DFT results

* B2NP [R3m]: r²SCAN ρ 3.143 g/cc, average nearest-neighbor distance 1.691 Å, lattice parameter along the a axis 2.908 Å, cell parameter along the c axis 14.42 Å, average B-site bond length (first coordination sphere) 1.709 Å
* Ba4O12TaZr3 [Im-3m]: LDA ρ 7.021 g/cc, average nearest-neighbor distance 2.218 Å, lattice parameter along the a axis 8.271 Å, ⟨d_NN⟩ (Ta site, 6-fold coordination) 2.009 Å
* GeV5W3 [Fmm2]: PBE ρ 11.21 g/cc, average nearest-neighbor distance 2.631 Å, lattice parameter along the a axis 4.370 Å, b-axis lattice constant 13.13 Å, cell parameter along the c axis 9.073 Å, ⟨d_NN⟩ (V site, 10-fold coordination) 2.729 Å
* Al2As2InSb [Imm2]: r²SCAN ρ 4.571 g/cc, average nearest-neighbor distance 2.544 Å, lattice parameter along the a axis 4.212 Å, b-axis lattice constant 4.240 Å, cell parameter along the c axis 17.92 Å, ⟨d_NN⟩ (Sb site, 4-fold coordination) 2.701 Å